DFT results

DFT (PBEsol) run on W3V5 (#65) finished: resistivity ρ at 300 K = 13.0 μΩ·cm